Simulation summary

elemental silicon, complex of interstitial C and interstitial H (C(i)–H(i)), charge 0, spin 1/2, about C1 symmetry, nucleus: Si with 4 Si at 2.36 to 2.43 Å, 5.69 Å from the atom with the most spin by r2SCAN on HSE06 geometries (remark: the isotropic part lacks core polarization) -> ²⁹Si a_iso -74.3 MHz, ²⁹Si anisotropic hyperfine parameter b (with A∥ = a + 2b) -4.91 MHz
4H-carborundum, substitutional O on the C site (O(C)), 4H polytype, charge +1, spin 1/2, on the hexagonal site of C, about Cs symmetry, nucleus: Si with 3 C at 1.85 Å, with the most spin by PBEsol on HSE06 geometries (remark: the isotropic part lacks core polarization) -> ²⁹Si a_iso -253 MHz, ²⁹Si anisotropic hyperfine parameter b (with A∥ = a + 2b) -51.1 MHz
beta-Si3N4 [P63/m], C on Si's site next to C on Si's site, charge +1, spin 1/2, about Cs symmetry, nucleus: Si with 4 N at 1.71 to 1.77 Å, 3.95 Å from the atom with the most spin, mean of 2 alike by PBEsol on HSE06 geometries (remark: the isotropic part lacks core polarization) -> ²⁹Si a_iso -3.05 MHz, ²⁹Si anisotropic hyperfine parameter b (with A∥ = a + 2b) -0.71 MHz